Simulation summary

We ran r²SCAN on HfZr2TiN4 [Pmm2] (Pmm2 order with 46% unlike pairs) (remark: doubtful: it includes the strain energy of another functional's geometry) and found that its energy per atom referenced to the Pmm2-ordered phase with 62% unlike pairs is -11.82 meV atom⁻¹.